Computed values

reaction Co(Me-amd)2(g) + 2 SiH3N(CH3)2(g) → CoSi2(s) + HMe-amd(g) + CH3NCNCH3(g) + 2 HN(CH3)2(g) + 1/2 C2H4(g) + 2 H2(g), HMe-amd: N,N'-dimethylacetamidine, Me-amd: N,N'-dimethylacetamidinate by ωB97M-V with measured sublimation enthalpies and rev-vdW-DF2's formation energy of the solid (remark: this method missed its lab check) -> 298 K reaction enthalpy -0.52 eV
HfO2 in the polar orthorhombic Pca2_1 phase, (101)-oriented film at -1% biaxial strain, lowest unconstrained polarization-switching path found for 32 formula units by r2SCAN+rVV10 (remark: not checked against measurements) -> transition-state energy for polarization switching, relative to the initial polar state 56.6 meV per formula unit
N_O defect in a-In-Ga-O (In/Ga = 1/2) by r²SCAN (remark: a learned potential made the glass; not checked against measurements, and a related check on crystals missed; a single hole may be bound too weakly) -> spread (1σ) of the +1/0 defect transition level over sites 0.42 eV, spread (1σ) of the 0/-1 defect transition level over sites 0.55 eV, std. dev. among sites of the +1/0 transition energy level w.r.t. the VBM 0.45 eV, std. dev. among sites of the 0/-1 transition energy level w.r.t. the VBM 0.53 eV
gas-phase dissociative ionization e⁻ + ZrEtCl → ZrEt + Cl⁺ + 2 e⁻ by B2GP-PLYP-D3(BJ)//ωB97X-D3(BJ) (remark: not checked against measurements; a ground state's spin is unsure) -> thermodynamic threshold (T = 0 K) 18.22 eV
Al-doped monoclinic Hf0.5Zr0.5O2 (P21/c) with Al on 6.25% of cation sites and charge-compensating vacancies on 1.56% of O sites, polar-phase (001) in-plane lattice, ε_∥ = -3%, this phase in its lowest-energy epitaxial orientation, single quasirandom Hf15Zr15Al2O63 supercell by r2SCAN+rVV10 -> Bader charge of Al (average) 2.59 e, Bader charge of Hf (average) 2.71 e, Bader charge of Zr (average) 2.67 e, Bader charge of O (average) -1.36 e
amorphous In-Zn-O with In:Zn = 1:2, Zn atom (bonded to 5 O; to 4 O without the defect; 2.59 Å from the defect) at interstitial H (charge -1; as a hydroxyl; nearest metals Zn at 2.3 Å, Zn at 2.6 Å, Zn at 2.6 Å, Zn at 2.6 Å and Zn at 2.7 Å) by HSE06 on r2SCAN geometries (remark: such values missed their lab check; a learned potential made the glass; it may ionize in a larger cell; metals trap two of the electrons, and in HSE06 such forms are almost never as stable as charge +1) -> ⁶⁷Zn quadrupole coupling constant (C_Q) -21.3 MHz
gas-phase dissociative ionization e⁻ + CH2Ph → Ph⁺ + CH2 + 2 e⁻, parent molecule: benzyl radical by r2SCAN-D4//ωB97X-D3(BJ) (remark: not checked against measurements) -> thermodynamic threshold (T = 0 K) 13.30 eV
sapphire (Al2O3), P dopant on an Al site (P_Al), charge -3, spin 1/2, about C1 symmetry, nucleus: O with 4 Al at 1.83 to 2.00 Å, 2.82 Å from the atom with the most spin by HSE06 (remark: this charge is never the stable one) -> ¹⁷O principal hyperfine coupling constant (smallest in magnitude) -49.2 MHz, ¹⁷O principal hyperfine coupling constant (middle by magnitude) -49.3 MHz, ¹⁷O principal hyperfine coupling constant (largest in magnitude) -68.3 MHz, core-polarization contribution to the ¹⁷O isotropic hyperfine coupling constant 4.08 MHz